We ran PET-MAD-S 1.6 (machine-learned potential) on a neutral In vacancy in LuAu2In (Fm-3m) (32-atom cell, from the pure elements) and found that its E_f is 1.45 eV. When a neutral Ga vacancy defect (site 3 of 4) in Ga4AlP4As (Cm, no. 8) (vs. pure elements, 30 atoms/cell) is calculated with r2SCAN+D3(BJ) (remark: doubtful: it includes the strain energy of another functional's geometry), the E_f is 5.04 eV. When a neutral Al vacancy defect (site 4 of 5) in GaAl5P3Sb3 (P1, no. 1) (vs. pure elements, 24 atoms/cell) is calculated with PET-MAD-S 1.6 (machine-learned potential), the E_f is 2.24 eV. When a neutral Pt vacancy defect in alpha-TiPt (Ti-rich limit, 32-atom supercell) is calculated with PET-OMAD-S (machine-learned potential), the E_f is 1.39 eV. We ran GGA-PBE on a neutral Zr vacancy defect (site 2 of 3) in HfZr2N3 (P2/m, no. 10) (vs. pure elements, 24 atoms/cell) and found that its E_f is 2.43 eV. We ran PET-OMat-S (machine-learned potential) on a neutral La vacancy defect in LaB4C2 (P4/mmm, no. 123) (vs. pure elements, 28 atoms/cell) and found that its E_f is 1.32 eV. When a neutral N vacancy (next to 3 Ge and 1 Si) in Ge3Si3N8 (R-3m) (28-atom cell, from the pure elements) is calculated with r²SCAN (remark: doubtful: it includes the strain energy of another functional's geometry), the E_f is 4.18 eV. When neutral interstitial Rb in RbLuS2 (R-3m, no. 166) (vs. pure elements, 28 atoms/cell) is calculated with GGA-PBEsol (remark: doubtful: it includes the strain energy of another functional's geometry), the E_f is 2.75 eV. We ran PBE+D3(BJ) on a neutral Ge vacancy defect in Ge3N4 (I-43d, no. 220) (Ge-rich limit, 28-atom supercell) (remark: doubtful: it includes the strain energy of another functional's geometry) and found that its E_f is 7.40 eV. When a neutral Ti vacancy defect in ZrTiH2 (Pmmm, no. 47) (vs. pure elements, 32 atoms/cell) is calculated with rev-vdW-DF2 (remark: doubtful: it includes the strain energy of another functional's geometry), the E_f is 2.50 eV. When a neutral O vacancy defect (next to 1 Sc and 3 Zn) in ScZnInO4 (R3m, no. 160) (vs. pure elements, 28 atoms/cell) is calculated with LDA (remark: doubtful: it includes the strain energy of another functional's geometry), the E_f is 5.10 eV. We ran PET-OMat-S (machine-learned potential) on a neutral Zn vacancy defect (site 3 of 4) in MgZn4Te5 (Cm, no. 8) (vs. pure elements, 30 atoms/cell) and found that its E_f is 2.22 eV. When a neutral Ag vacancy (next to 8 Ag, 2 In and 2 Sn) in Ag6InSn (P4/mmm) (32-atom cell, from the pure elements) is calculated with PET-MAD-S 1.6 (machine-learned potential), the E_f is 0.48 eV. We ran GGA-PBEsol on a neutral Hf vacancy defect in HfZr3CN3 (Pmmm, no. 47) (vs. pure elements, 32 atoms/cell) and found that its E_f is 3.71 eV. When a neutral Se-on-W antisite in WMoSe2Te2 (P-6m2, no. 187) (vs. pure elements, 24 atoms/cell) is calculated with LDA (remark: doubtful: it includes the strain energy of another functional's geometry), the E_f is 1.93 eV. When a neutral Sr vacancy defect in Sr2ZrTiO6 (I4/m, no. 87) (vs. pure elements, 30 atoms/cell) is calculated with GGA-PBE (remark: doubtful: it includes the strain energy of another functional's geometry), the E_f is 8.50 eV. When a neutral Nb vacancy (next to 1 C and 5 N) in Nb4CN3 (Cm) (24-atom cell, from the pure elements) is calculated with RPBE (remark: doubtful: it includes the strain energy of another functional's geometry), the E_f is 3.17 eV. We ran GGA-PBE on a neutral B interstitial in MoW2N3 (R32) (24-atom cell, from the pure elements) and found that its E_f is 3.11 eV. We ran GGA-PBE on a neutral Mo vacancy defect in β-MoSi2 (Si-rich limit, 27-atom supercell) and found that its E_f is 1.56 eV. When a neutral Al-on-In antisite (site 4 of 4) in In2Al2AsSb3 (Pm, no. 6) (vs. pure elements, 32 atoms/cell) is calculated with GGA-PBE, the E_f is -0.22 eV. We ran r²SCAN on a neutral Zn-on-Mg antisite in MgZnO2 (R-3m, no. 166) (vs. pure elements, 28 atoms/cell) and found that its E_f is 2.97 eV. When a neutral In vacancy defect in cubic InP (F-43m, no. 216) (P-rich limit, 32-atom supercell) is calculated with GGA-PBE, the E_f is 3.79 eV. We ran GGA-PBE on a neutral C vacancy defect (site 3 of 3) in Si7C3 (Cm, no. 8) (Si-rich limit, 30-atom supercell) and found that its E_f is -0.87 eV. We ran SevenNet-l3i5 (machine-learned potential) on a neutral H interstitial defect in 2H delafossite GaCuO2 (vs. pure elements, 32 atoms/cell) and found that its E_f is 0.69 eV. We ran r²SCAN on a neutral Si vacancy defect (site 9 of 9) in GeSi3 (Pm, no. 6) (Ge-rich limit, 24-atom supercell) and found that its E_f is 3.27 eV. We ran GGA-PBE on a neutral Ru vacancy in TaRu3 (Pm-3m) (32-atom cell, Ta-rich) (remark: doubtful: it includes the strain energy of another functional's geometry) and found that its E_f is 1.88 eV. When a neutral Br-on-Pb antisite (site 2 of 3) in PbBr2 (P3m1) (36-atom cell, Br-rich) is calculated with PET-OMat-S (machine-learned potential) (remark: doubtful: it includes the strain energy of another functional's geometry), the E_f is -0.04 eV. When a neutral O interstitial defect in SiC (I-4m2, no. 119) (Si-rich chemical potentials, 32 atoms per supercell, biaxial ε_∥ = +1% in (001)) is calculated with SevenNet-0 (machine-learned potential), the E_f is 0.35 eV. When a neutral O vacancy defect in Nb2OC (Imm2, no. 44) (vs. pure elements, 36 atoms/cell) is calculated with r²SCAN, the E_f is 5.82 eV. When a neutral Al vacancy (site 3 of 4) in Al4BAs5 (R3m) (40-atom cell, from the pure elements) is calculated with LDA (remark: doubtful: it includes the strain energy of another functional's geometry), the E_f is 3.57 eV. When a neutral P vacancy defect (site 1 of 2) in Al3P2As (P3m1, no. 156) (vs. pure elements, 24 atoms/cell) is calculated with SevenNet-0 (machine-learned potential), the E_f is 3.78 eV. We ran r²SCAN on a neutral Ge-on-Zr antisite in ZrGeTe4 (Cmc21, no. 36) (vs. pure elements, 36 atoms/cell) and found that its E_f is 4.28 eV.